DFT results

We ran GGA-PBEsol on the (100) surface plane of MnPdP in P4/nmm (3.6 Å film) (remark: doubtful) and found that its density of states N(E) averaged over approximately EF ± 0.2 eV is 0.601 states/eV per atom.